We ran transition-state theory on HSE06-D3(BJ)//r2SCAN+rVV10 on the reaction SnH3* + H* → SnH2* + H2(g) (elimination from an adsorbed fragment; the group's H leaves with the other site's H) at the two atoms of one dimer (Ge-SnH3 and Ge-H) on silicon (001)-2x1 passivated with hydrogen except at the sites involved (2.36 nm² supercell) (remark: not checked against measurements) and found that its log₁₀(k/s⁻¹) for barrier crossing at 400 °C is 1.1, its log₁₀(k/s⁻¹) for barrier crossing at 600 °C is 4.1, its log₁₀(k/s⁻¹) for barrier crossing at 800 °C is 5.9 and its log₁₀(k/s⁻¹) for barrier crossing at 1000 °C is 7.2.
When Ti substituting for Si at the asymmetric 82° grain boundary (-1 3 -2)/(-1 0 1) in C54 TiSi2 (lowest arrangement found, 4.97 antisite atoms per nm², with a the shortest axis and c the longest) is calculated with PBEsol + Landauer transport (remark: the same calculation in r2SCAN missed its lab check on pure metals' clean boundaries; includes any change in the boundary's own structure; a lower structure may exist; without spin, though a magnetic state lies lower), the solute-induced increase in specific grain boundary resistance is 0.26 fΩ m².